Simulation summary

reaction of HCl with Al(OH)₂(H₂O)–AsH₂ (model compound for AlAs) that cleaves the Al–As linkage in aqueous solution, 3 further explicit waters, etchant at 1 mol/L, its parts already together, direct path with no adduct by ωB97M-V/SMD//B3LYP-D4 (remark: this method missed its lab check; the change with temperature is unreliable; the metal has fewer neighbors than in many solids, so may react far more easily than its film; the metal may hold too few waters; ωB97M-V's barriers on metals are below measured ones) => activation free energy at 80 °C (largest rise from the reactants or any earlier minimum, on or off the pathway) 51.7 kJ mol⁻¹, log10(k_Eyring/s⁻¹) per bond at 80 °C with 1 mol/L pre-associated etchant 5.2
Si-Si back-bond oxidation of corner SiH-Si on an H-saturated Si10 cluster mimicking a (111) silicon face, by H₂O₂ and HF in water, 3 further explicit waters, etchant at 1 mol/L, its parts already together, one-step oxidation by ωB97M-V/SMD//B3LYP-D4 (remark: this method missed its lab check; the change with temperature is unreliable) => Gibbs free energy barrier at 80 °C (largest rise from the reactants or any preceding minimum) 143.1 kJ mol⁻¹, log10(k_Eyring/s⁻¹) per bond at 80 °C with 1 mol/L pre-associated etchant -8.3